First-principles data

compound, system, functional, remark, onset of the O K-edge absorption (where the cross-section reaches 0.25 Mb) [eV], centroid of the O K-edge absorption (over 528 to 548 eV) [eV], peak energy of the O K-edge absorption (1st of 5 peaks) [eV], peak energy of the O K-edge absorption (2nd of 5 peaks) [eV], peak energy of the O K-edge absorption (3rd of 5 peaks) [eV], peak energy of the O K-edge absorption (4th of 5 peaks) [eV]
amorphous InGaZnO4 cooled from the melt at 3 K/ps, "O atom (neighbours Ga at 1.85 Å (which has 4 O), In at 2.09 Å (6 O), In at 2.20 Å (6 O)), quenched sample no. 4, free of defects, convolved with a 1 eV broadening function, energies calibrated on the observed peak of ZnO", r2SCAN with half a core hole, such values missed their lab check; a learned potential made the glass, 531.51, 538.86, 533.2, 536.6, 540.0, 543.3